Within transition-state theory on rev-vdW-DF2//r2SCAN+rVV10, the reaction [C4H3N]H* + MoCl5 → [C4H3N]MoCl4* + HCl at a full inhibitor layer of pyrrole (bound by pyrrole → C4H4N* + ½ H2; 4.7 per nm²) on bare W(110) surface (1.48 nm² cell, gas at 10 Pa) (remark: not checked against measurements; each molecule is taken to wait as the bound ion; from a constrained structure, not a true saddle; with estimated vibrations) is found to have a lg(k_rev/s⁻¹), T = 400 °C of 9.4 and a lg of the reactive collision probability at the surface at 400 °C of -2.3.
Within transition-state theory on optB88-vdW//r2SCAN+rVV10, the reaction Ru(PhEt)(Et-chd) → Ru(PhEt)* + Et-chd* (Ru(PhEt)(Et-chd) = (1-ethyl-1,4-cyclohexadiene)(ethylbenzene)ruthenium) at a full inhibitor layer of trimethoxy(propyl)silane (bound by Si(nPr)(OMe)3 → SiC6H15O3* + ½ H2; 1.9 per nm²) on bare Ru(0001) (1.57 nm² cell, gas at 10 Pa) (remark: not checked against measurements; a higher saddle may lie on the way; a spectator ligand has slipped on or left its metal; from a constrained structure, not a true saddle; the inhibitors move aside, over an unknown barrier; with estimated vibrations) is found to have a lg(k_rev/s⁻¹), T = 250 °C of -7.4.
Within transition-state theory on HSE06-D3(BJ)//r2SCAN+rVV10, the reaction O-H* + SiH4 → O-SiH3* + H2 on amorphous Al2O3 with 7.2 OH per nm² (1.11 nm² cell, gas at 10 Pa) (remark: r2SCAN+rVV10 missed its lab check on sticking probabilities; a higher saddle may lie on the way; an unconfirmed saddle; an upper limit; from a constrained structure, not a true saddle; one patch of a glass that a learned potential made; other bonds change too; the slab has a lower form) is found to have a lg(k_rev/s⁻¹), T = 250 °C of 0.5 and a lg of the reactive collision probability at the surface at 250 °C of -6.8.
The reaction [C6H13S]* + HfCp(NMe2)3 → NMe2* + [C6H13S]Hf(C5H5)(NMe2)2 (HfCp(NMe2)3 = (cyclopentadienyl)tris(dimethylamido)hafnium) at a full inhibitor layer of hexanethiol (bound by HexSH + OH* → C6H13S* + H2O; 4.2 per nm²) on amorphous HfO₂ with 6.7×10¹⁴ OH/cm² (1.19 nm² cell, gas at 10 Pa) was studied in transition-state theory on ωB97M-V//r2SCAN+rVV10 (remark: not checked against measurements; a higher saddle may lie on the way; from a constrained structure, not a true saddle; in the adsorbed product the ligand only bridges to the surface; one patch of a glass that a learned potential made; other bonds change too; with estimated vibrations), where its lg(k_rev/s⁻¹), T = 250 °C equals 10.7.
The reaction O-H* + Hf(NO3)4 → O-Hf(NO3)3* + HNO3 on TiN(111) terminated by a full O overlayer where the next N plane would sit, with one H per three O (0.93 nm² cell, gas at 10 Pa) was studied in transition-state theory on r2SCAN+rVV10 (remark: this method missed its lab check on sticking probabilities; a lower path may exist), where its lg(k_rev/s⁻¹), T = 250 °C equals 11.5 and its lg of the reactive collision probability at the surface at 250 °C equals -1.1.